Formula & Symmetry & Case & Theory & Cell volume per atom [Å³/atom] \\
\hline
Al1 Mo2 Rh1 & P4/mmm, tetragonal & - & r2SCAN+rVV10 & 14.7 \\
Ir5 Pd1 & P4/mmm, tetragonal & - & PBEsol & 14.2 \\
Hf2 N4 Sc3 & R$\bar{3}$m, rhombohedral & +1% uniaxial strain along [0001] & r2SCAN+D3(BJ)-ATM & 12.9 \\
Co6 Si5 Ta1 & Cmmm, orthorhombic & at 6 GPa & r²SCAN & 10.8 \\
C4 Mo1 Ta3 & R$\bar{3}$m, rhombohedral & - & r²SCAN & 10.9 \\
Co4 Pt5 Zn1 & P4/mmm, tetragonal & - & r²SCAN & 13.5 \\
In2 O2 Sc1 Y5 & Amm2, orthorhombic & - & MACE-MPA-0 (machine-learned potential) & 22.0 \\
TaMoN2 & Pmma & - & TM & 10.3 \\
LiCuAg3Zn4 & Imm2 & +1.5% biaxial strain in the (010) plane & r²SCAN & 15.0 \\
Ge1 Sc2 Se4 & C2/m, monoclinic & - & HSE06 & 24.6 \\
Al2 Fe3 Ge1 & P$\bar{3}$m1, trigonal & - & LDA & 11.0 \\
Ta2SnS4Se2 & P3m1 & +1.2% biaxial strain in the (0001) plane & rev-vdW-DF2 & 21.9 \\
Al1 La1 O6 P2 & R$\bar{3}$m, rhombohedral & - & HSE06 & 11.5 \\
Mg2SeS & P-4m2 & - & LDA & 24.0 \\
Ga4 Ge1 Sb2 Se1 & I$\bar{4}$2m, tetragonal & - & PBEsol & 26.1 \\
Ge5 Pb2 Sn1 & Pmm2, orthorhombic & -2.25% uniaxial strain along [001] & r²SCAN & 28.4 \\